First-principles data

- orthorhombic Pt5Al3 [No. 55], Tl_Al center (next to 2 Al and 10 Pt), 1/12 substitution: r²SCAN+rVV10 energy of substitution 2.75 eV
- hexagonal BaPd5 [No. 191], Ag_Pd center (6-fold site), 1/30 substitution: PBEsol energy of substitution 0.04 eV
- Pt3Ag2 [P1], Pb substituting for Ag (site 3 of 4), 1 in 12: HSE06 (remark: doubtful: it includes the strain energy of another functional's geometry) energy of substitution -0.70 eV
- CaTi2O4 [Cmcm], Sc substituting for Ca, 1 in 6: r²SCAN energy of substitution 0.48 eV
- Cr2AlC MAX phase, Re_Al center, 1/8 substitution: PET-OMat-S (machine-learned potential) energy of substitution 0.99 eV
- orthorhombic Pt3Si [No. 62], Zn_Pt center (site 2 of 2), 1/24 substitution: HSE06 (remark: doubtful: it includes the strain energy of another functional's geometry) energy of substitution 0.38 eV
- orthorhombic Ca2In3 [No. 43], Zn_In center (site 1 of 2), 1/18 substitution: HSE06 energy of substitution 0.52 eV
- La8Ge3Se5 [R-3m], P substituting for Se (site 1 of 3), 1 in 10: PBEsol energy of substitution 1.03 eV
- NbRh [Pmma], Cd substituting for Rh (site 1 of 2), 1 in 12: MACE-MPA-0 (machine-learned potential) energy of substitution 1.82 eV
- monoclinic Au [No. 12], Pt_Au center (site 2 of 2), 1/27 substitution: PBEsol energy of substitution 0.12 eV
- tetragonal GaAl3N4 [No. 115], Hg_Al center (site 2 of 2), 1/24 substitution: HSE06 (remark: doubtful: it includes the strain energy of another functional's geometry) energy of substitution 7.75 eV
- triclinic Sc3Pt7Si4 [No. 2], Zr_Sc center (16-fold site), 1/6 substitution: r²SCAN+rVV10+SOC (remark: doubtful: it includes the strain energy of another functional's geometry) energy of substitution 0.43 eV
- trigonal Ga5AlAs4Sb2 [No. 156], Bi_Sb center (next to 4 Ga), 1/8 substitution: r²SCAN+D3(BJ)-ATM+SOC (remark: doubtful: it includes the strain energy of another functional's geometry) energy of substitution 0.68 eV
- tetragonal La2Ni3CuAs4 [No. 115], Li_Cu center, 1/4 substitution: MACE-MPA-0 (machine-learned potential) energy of substitution -0.73 eV
- chalcopyrite CdSiAs2, Pd_Si center, 1/8 substitution: PBEsol energy of substitution 1.35 eV
- triclinic SnSi5 [No. 1], Ga_Si center (site 8 of 10), 1/30 substitution: HSE06 (remark: doubtful: it includes the strain energy of another functional's geometry) energy of substitution 0.52 eV
- tetragonal Cs3FeBr5 [No. 140], Te_Br center (next to 1 Fe), 1/20 substitution: PBEsol energy of substitution 1.75 eV
- cubic Ag4TeO4S [No. 198], P_S center, 1/4 substitution: LDA (remark: doubtful: it includes the strain energy of another functional's geometry) energy of substitution -2.02 eV
- Ge2Si3 [I-4m2], Sn substituting for Si (site 2 of 3), 1 in 18: SCAN+rVV10 (remark: doubtful: it includes the strain energy of another functional's geometry) energy of substitution 0.57 eV
- hexagonal YZnSn [No. 194], As_Sn center, 1/12 substitution: PBEsol energy of substitution -0.17 eV
- zircon (ZrSiO4), B_Si center, 1/8 substitution: LDA (remark: doubtful: it includes the strain energy of another functional's geometry) energy of substitution 3.82 eV
- trigonal Sc2InAl3N6 [No. 164], B_Al center (site 2 of 2), 1/12 substitution: LDA (remark: doubtful: it includes the strain energy of another functional's geometry) energy of substitution 4.33 eV
- trigonal Fe2Si [No. 164], Cr_Fe center (next to 3 Fe and 5 Si), 1/24 substitution: PET-OMat-S (machine-learned potential) energy of substitution 0.57 eV
- rocksalt UAs, Zn_As center, 1/16 substitution: PET-OMat-S (machine-learned potential) energy of substitution 3.41 eV
- hexagonal Ni3N [No. 182], Pt_Ni center, 1/18 substitution: r²SCAN energy of substitution 0.92 eV
- 3R-AgGaO2, Mo_Ga center, 1/7 substitution: PBEsol energy of substitution 1.75 eV
- monoclinic HfSi2 [No. 15], Pb_Si center (next to 6 Hf and 2 Si), 1/20 substitution: AM05 (remark: doubtful: it includes the strain energy of another functional's geometry) energy of substitution 2.63 eV
- AlB2-type MgB2 [No. 191], Y_Mg center, 1/8 substitution: PET-OMAD-S (machine-learned potential) energy of substitution -1.09 eV
- Ga7AlN5As3 [P3m1], In substituting for Ga (next to 1 N), 1 in 14: SOGGA (remark: doubtful: it includes the strain energy of another functional's geometry) energy of substitution 1.80 eV
- Sc4Sb2AsTe [P2/m], Ga substituting for Sc (next to 2 As, 3 Sb and 1 Te), 1 in 16: PET-OMat-S (machine-learned potential) energy of substitution 2.56 eV
- 1T-TiS2, Nb_Ti center, 1/9 substitution: r²SCAN+D3(BJ) energy of substitution 1.04 eV
- trigonal IrSn [No. 164], Ti_Sn center, 1/18 substitution: r²SCAN energy of substitution -0.34 eV